According to r2SCAN with semicore states, an O atom (bonded to 3 In and 1 Zn at 2.02 to 2.27 Å) in amorphous InGaZnO4 (defect-free, quenched sample 2) (remark: such values missed their lab check; a learned potential made the glass) has a quadrupole coupling C_Q of ¹⁷O of 0.63 MHz.